Computed values

Cu₃Ni(1 0 0) (I4/mmm), film thickness 8.9 Å
functional: hybrid DFT (HSE06)
electronic DOS in a window of about ±0.2 eV centered on the Fermi energy: 0.240 states/eV per atom

orthorhombic SnCaO₃(1 0 0), film thickness 11.4 Å
functional: hybrid DFT (HSE06)
calculated min. direct gap: 3.241 eV

SnY₅Te₄ (I4/m), neutral hydrogen interstitial (Hᵢ), 30-atom supercell
functional: DFT (r2SCAN)
electronic DOS in a window of about ±0.4 eV centered on the Fermi energy: 0.436 states/eV per atom

Ti₇C₂N₅ (C2/m)
functional: SevenNet-0 (machine-learned potential)
enthalpy of formation: -1.6 eV atom⁻¹

TaCs₃O₄ (I4̄2m)
functional: DFT-PBEsol
softest optical mode frequency at q = 0 (negative if unstable): 33.81 1/cm

Ga₃NiRh₂(1 0 1) (P4/mmm), film thickness 11.3 Å
functional: HSE12+SOC
remark: doubtful: it includes the strain energy of another functional's geometry
E_surf: 2.0 J m-2

Sn₂Zr₂S₅Se₃ (P3m1), arsenic atom occupying a sulfur lattice site (AsS) (site 4 of 5), 1-in-20 replacement
functional: rSCAN
remark: doubtful: it includes the strain energy of another functional's geometry
substitutional energy: 2.8 eV

Nb₂C (Pnma)
functional: AM05
electronic DOS in a window of about ±0.4 eV centered on the Fermi energy: 0.496 states/eV per atom

ZnCu₂GeTe₃Se (Cm)
functional: DFT-PBEsol
energy of mixing ΔE_mix (reference states: Cu₂ZnGeTe₄ and Cu₂ZnGeSe₄, both in space group I4̄2m): 8.707 meV per atom

InGaSb2 (I-42d), (110) surface, 11.2 Å film
functional: HSE03
ionization energy: 4.8 eV

GaIn₃SbAs₃ (Pm)
functional: HISS+SOC
calculated VBM–CBM gap: 0.5 eV

SnIn₇Pt₄Rh₂ (Pm)
functional: hybrid DFT (HSE06)
mean atomic volume: 21 Å³/atom

AlLaS₃ (R3̄c)
functional: DFT-PBEsol
enthalpy of formation: -1.6 eV atom⁻¹

NbTaCr₂C₄ (R3̄m)
functional: DFT (r2SCAN)
mean atomic volume: 10 Å³/atom

orthorhombic TiBaO₃, tellurium atom occupying a titanium lattice site (TeTi), 1-in-6 replacement
functional: MACE-MPA-0+D3(BJ) (machine-learned potential)
substitutional energy: 6.7 eV

In₄Pd₃Pt (R3̄m), neutral hydrogen interstitial (Hᵢ), vs. pure elements, 32 atoms/cell
functional: hybrid DFT (HSE06)
remark: doubtful: it includes the strain energy of another functional's geometry
defect formation energy: 0.8 eV

LaMg₂Ca (Fm3̄m), scandium atom occupying a calcium lattice site (ScCa), 1-in-8 replacement
functional: SevenNet-0 (machine-learned potential)
substitutional energy: 0.3 eV

PdBaSiGe₂ (I4mm), indium atom occupying a germanium lattice site (InGe), 1-in-10 replacement
functional: DFT-PBEsol
electronic DOS in a window of about ±0.4 eV centered on the Fermi energy: 0.354 states/eV per atom

Al₄Cu₄Mo₃ (Cm), cobalt atom occupying a copper lattice site (CoCu) (site 4 of 4), 1-in-12 replacement
functional: DFT (r2SCAN)
substitutional energy: 0.1 eV

K2TlInAu4I8 (P222)
functional: DFT (r2SCAN)
remark: doubtful: two programs disagree under PBEsol
orientationally averaged effective hole mass (harmonic average): 3.030 m0

MoVTi₂C₄(112̄0) (R3m), film thickness 4.5 Å
functional: DFT-PBEsol
calculated VBM–CBM gap: 0.0 eV

MoLuO₄Cl (P1̄)
functional: HISS+SOC
calculated min. direct gap: 5.131 eV

ZnHgSe₂(1 0 0) (Pna2₁), film thickness 10.7 Å
functional: hybrid DFT (HSE06)
average nearest-neighbour interatomic distance: 2.470 Å
extent of the slab's atomic coordinates along the surface normal: 8.996 Å
minimum nearest-neighbour distance: 2.354 Å

Sc₅Ge₃ (P6₃/mcm), vanadium atom occupying a germanium lattice site, 1-in-12 replacement
functional: DFT-PBEsol
substitutional energy: 3.9 eV